compound & symmetry & system & theory & remark & electron affinity (EA) [eV] & measured \\
\hline
MgBi₂Te₄ & R3̄m, #166 & atomically thin sheet, 2 layers & LDA & - & 4.30 & - \\
IrBiO₄ & - & slab model of the (001) surface, about 7 Å thick (on the ordered crystal's own axes), with P for the outermost Bi & PBEsol & - & 6.95 & - \\
RbZnI₃ & C2/m, #12 & (001) surface, 5.8 Å film & EV93 & - & 2.03 & - \\
BeHgZnS₃ & Imm2, #44 & (100) surface, 7.4 Å film & PBEsol & - & 4.13 & - \\
HgZnTe₂ & Pmn2₁, #31 & (100) surface, 6.6 Å film & mBEEF & - & 4.07 & - \\
strontium titanium trioxide & P2₁/m, #11 & (100) surface, 5.4 Å film & r2SCAN & - & 1.12 & SrTiO3 (Pm-3m): electron affinity 3.9 eV \\
ilmenite-type ZnGeO3 & R-3 & (10-11) surface, 4.1 Å film & r2SCAN+D3(BJ) & - & 3.87 & - \\
germanium & P4₂/mnm, #136 & (101) surface, 9.7 Å film, hydrogen-capped & r2SCAN & - & 3.43 & - \\
gallium sesquiselenide & C2/m, #12 & atomically thin sheet, 2 layers & PBEsol+D3(BJ) & - & 3.83 & - \\
RuSbAs & P21/c & (010) surface, 12.8 Å film & r2SCAN & - & 4.80 & - \\
ZnPSeS₂ & - & atomically thin sheet & LDA & - & 4.30 & - \\
Mg₂PbS₃ & - & slab model of the (112̄0) surface, about 8 Å thick (on the ordered crystal's own axes), with Sn for the outermost Pb & optB86b-vdW & - & 3.58 & - \\
RbMgBi & P4/nmm & (100) surface, 7.4 Å film & PBEsol & - & 3.11 & - \\
Hf₂CN₄ & P3̄m1, #164 & (101̄1) surface, 14.2 Å film & WC & - & 3.06 & - \\
KLi₂SbSe₄ & I4̄2m, #121 & (100) surface, 3.5 Å film & PBEsol & - & 3.93 & - \\
arsenious oxide & C2, #5 & atomically thin sheet, 4 layers & BEEF-vdW & - & 2.38 & - \\
AlAsO4 & Cmmm & (100) surface, 6.0 Å film & HSE06 & - & 8.17 & - \\
ScSiTe₃ & P3̄1m, #162 & atomically thin sheet, 2 layers & LDA & - & 5.02 & - \\
CaWF6 & Fm-3m & (110) surface, 8.9 Å film & r2SCAN & - & 3.22 & - \\
PbB₂Se₄ & I422, #97 & (100) surface, 3.7 Å film & TASK & - & 3.79 & - \\
Mg₂Pb₂Se₃Te & P1, #1 & (010) surface, 4.2 Å film & MS1 & - & 2.97 & - \\
BaAgBiSe3 & P21/m & (010) surface, 8.5 Å film & HSE06 & - & 3.19 & - \\
diindium trisulfide & Cm, #8 & atomically thin sheet, 3 layers & HSE06+D3 & doubtful & 4.76 & - \\
CuGePS & R3m, #160 & (112̄0) surface, 3.7 Å film & r2SCAN & - & 4.15 & - \\
In₇GaSe₅S₃ & Pm, #6 & atomically thin sheet, 2 layers & PBEsol+D3(BJ) & doubtful & 4.36 & - \\
ZrCuGaSe₃ & Cmcm, #63 & (010) surface, 13.4 Å film & HSE06 & - & 3.93 & - \\
BaScAuSe₃ & P2₁/m, #11 & (010) surface, 10.2 Å film & TASK & - & 3.25 & - \\
fergusonite lutetium orthoniobate & - & (010) surface, 16.2 Å film & HSE06 & - & 3.26 & - \\
CsAuSe₃ & C2/c, #15 & (100) surface, 9.1 Å film & r2SCAN+rVV10 & - & 3.56 & - \\
InGa3Se4 & - & neutral Se vacancy (site 2 of 4) in a sheet, 32-atom cell & r2SCAN & doubtful & 4.59 & - \\
M-yttrium orthotantalate & - & (110) surface, 4.7 Å film & r2SCAN & - & 1.51 & - \\
In₂Ga₄As₃Sb₃ & P31m, #157 & (101̄0) surface, 19.1 Å film & HSE06 & - & 3.99 & - \\